First-principles data

Within HISS, Ge13C (I-4m2) (biaxially strained by -1% in the (001) plane) (remark: doubtful) is found to have a computed energy gap of 0.34 eV.